Calculated properties

Q: What does DFT-PBEsol give for BaAu2InSn (I-4m2)?
A: The average DOS within approximately ±0.2 eV of the Fermi level is 0.467 states/eV per atom, the isotropic shear modulus μ (Hill approximation) is 22.67 GPa, the Hill-averaged Young's modulus is 61.09 GPa, the elastic modulus C11 is 98.43 GPa, the elastic modulus C12 is 37.06 GPa and the elastic modulus C13 is 61.15 GPa.